Calculated properties

crystal & symmetry & system & theory & calculated gap between filled and empty levels [eV] \\
\hline
InGa$_3$AlAs$_5$ & Cm & Cd incorporated on the Ga sublattice (site 2 of 3), substitution level 1/9 & DFT-PBE & 0.000 \\
InAl$_4$Sb$_5$ & Cm & neutral Al-site vacancy (site 2 of 4), 30 atoms/cell & DFT-HSE06 & 0.000 \\